First-principles data

formula, space group, case, functional, result
Ag₃AsSe₄, #121, "temperature: 300, bands: hse06, doping: 20", "Boltzmann transport at a constant relaxation time (r²SCAN's bands fitted to HSE06's, with spin-orbit coupling)", "Seebeck coefficient at room temperature and a hole concentration of 10²⁰ cm⁻³ in the constant relaxation time approximation 163 μV K⁻¹; p-type conductivity mass at room temperature and a doping level of 10²⁰ cm⁻³ 0.86 m0; N_v*K* for holes (p = 10²⁰ cm⁻³, T = 300 K) 2.3; p-type PF_max (300 K, τ = 10 fs) 13.7 μW/(cm K²); best-axis power factor S²σ at optimal hole doping at room temperature for a relaxation time of 10 fs 13.8 μW/(cm K²); ratio of the maximum p-type power factor along the best axis to the worst-axis power factor at the same carrier concentration and 300 K 1.0"
In₂GeS, #122, "temperature: 300, doping: 20", a constant relaxation time in r²SCAN with spin-orbit coupling, Seebeck coefficient at room temperature and a hole concentration of 10²⁰ cm⁻³ in the constant relaxation time approximation 246 μV K⁻¹